{"compound": "GeSi3O8", "space_group": "Immm, No. 71", "system": "Al_Si defect (site 2 of 2), 1 of 9 replaced", "method": "r2SCAN meta-GGA", "remark": "doubtful: it includes the strain energy of another functional's geometry", "energy of substitution [eV]": 0.94}
{"compound": "InAl5N6", "space_group": "Cm, No. 8", "system": "B_Al defect (site 4 of 5), 1 of 10 replaced", "method": "DFT (PBE)", "remark": "doubtful: it includes the strain energy of another functional's geometry", "energy of substitution [eV]": 2.94}
{"compound": "alpha-Si3N4", "system": "S_N defect (site 1 of 4), 1 of 16 replaced", "method": "PBE+D3", "remark": "doubtful: it includes the strain energy of another functional's geometry", "energy of substitution [eV]": 5.40}
{"compound": "rock salt LiF", "system": "H_F defect, 1 of 27 replaced", "method": "DFT (PBEsol)", "remark": "doubtful: it includes the strain energy of another functional's geometry", "energy of substitution [eV]": 5.15}
{"compound": "Li2FeCoP2", "space_group": "P-4m2", "system": "Ni substituting for Li, 1 in 8", "method": "SevenNet-l3i5 (machine-learned potential)", "energy of substitution [eV]": 0.69}
{"compound": "GeSi5N8", "space_group": "I-4, No. 82", "system": "Al_Si defect (site 1 of 2), 1 of 10 replaced", "method": "DFT-LDA", "remark": "doubtful: it includes the strain energy of another functional's geometry", "energy of substitution [eV]": 1.18}
{"compound": "InAlPAs", "space_group": "Pmm2, No. 25", "system": "Te_P defect, 1 of 8 replaced", "method": "r2SCAN meta-GGA", "energy of substitution [eV]": 1.40}
{"compound": "Ga3AlN4", "space_group": "P3m1, No. 156", "system": "Ge_Al defect, 1 of 4 replaced", "method": "DFT (PBE)", "remark": "doubtful: it includes the strain energy of another functional's geometry", "energy of substitution [eV]": 4.21}
{"compound": "VMoN2", "space_group": "P63/mmc, No. 194", "system": "W_V defect, 1 of 8 replaced", "method": "DFT (PBE)", "energy of substitution [eV]": 1.52}
{"compound": "Sr2LaFeO6", "space_group": "R-3", "system": "K substituting for Sr, 1 in 6", "method": "WC", "remark": "doubtful: it includes the strain energy of another functional's geometry", "energy of substitution [eV]": 4.21}
{"compound": "Na2HCl", "space_group": "R-3m", "system": "Se substituting for Cl, under -0.8% of biaxial strain in the (0001) plane ({111} on the underlying cubic axes), 1 in 7", "method": "PW91", "remark": "doubtful: it includes the strain energy of another functional's geometry", "energy of substitution [eV]": 3.43}
{"compound": "SnSi3C4", "space_group": "P3m1, No. 156", "system": "N_C defect (site 1 of 4), ε_biaxial = -1.5%, strain plane (0001) in the ordered-cell basis, doping level 1/16", "method": "DFT (PBEsol)", "energy of substitution [eV]": -0.20}
{"compound": "Si3C2Ge", "space_group": "I-4m2, No. 119", "system": "N_C defect, 1 of 10 replaced", "method": "MACE-MPA-0 (machine-learned potential)", "energy of substitution [eV]": -0.51}
{"compound": "InGaSc2N4", "space_group": "P3m1, No. 156", "system": "Si_Ga defect, 1 of 4 replaced", "method": "SCAN", "remark": "doubtful: it includes the strain energy of another functional's geometry", "energy of substitution [eV]": 0.04}
{"compound": "InGaSeTe", "space_group": "P3m1, No. 156", "system": "Bi_Se defect (next to 3 In), 1 of 8 replaced", "method": "PBE+D3(BJ)", "energy of substitution [eV]": 1.92}
{"compound": "GeSb2Te4", "space_group": "R3m", "system": "Ag substituting for Ge, 1 in 4", "method": "DFT-LDA", "energy of substitution [eV]": 0.21}
{"compound": "La2Sb", "space_group": "I4/mmm, No. 139", "system": "As_Sb defect, 1 of 10 replaced", "method": "DFT (PBEsol)", "energy of substitution [eV]": -0.18}
{"compound": "Mg3S2Se", "space_group": "P-3m1, No. 164", "system": "As_Se defect, 1 of 4 replaced", "method": "WC", "remark": "doubtful: it includes the strain energy of another functional's geometry", "energy of substitution [eV]": 2.42}
{"compound": "ZnSnAs2", "space_group": "R3m, No. 160", "system": "C_As defect (next to 1 Sn and 3 Zn), 1 of 14 replaced", "method": "DFT-LDA", "remark": "doubtful: it includes the strain energy of another functional's geometry", "energy of substitution [eV]": 2.86}
{"compound": "chalcopyrite MgSiAs2", "space_group": "I-42d", "system": "P substituting for As, 1 in 16", "method": "MACE-MPA-0 (machine-learned potential)", "energy of substitution [eV]": -0.22}
{"compound": "In2AsSb", "space_group": "P3m1, No. 156", "system": "Bi_Sb defect (site 1 of 3), 1 of 9 replaced", "method": "DFT (PBEsol)", "remark": "doubtful: it includes the strain energy of another functional's geometry", "energy of substitution [eV]": 0.35}
{"compound": "Ga3Al2As4Sb", "space_group": "Cm, No. 8", "system": "Si_Ga defect (site 3 of 3), 1 of 9 replaced", "method": "r2SCAN meta-GGA", "remark": "doubtful: it includes the strain energy of another functional's geometry", "energy of substitution [eV]": 1.53}
{"compound": "YAl2", "space_group": "Fd-3m", "system": "Pb substituting for Al, 1 in 16", "method": "DFT-LDA", "remark": "doubtful: it includes the strain energy of another functional's geometry", "energy of substitution [eV]": 0.60}
{"compound": "K2As2SnS6", "space_group": "P-3, No. 147", "system": "Si_As defect, 1 of 6 replaced", "method": "PET-OMat-S (machine-learned potential)", "energy of substitution [eV]": -0.14}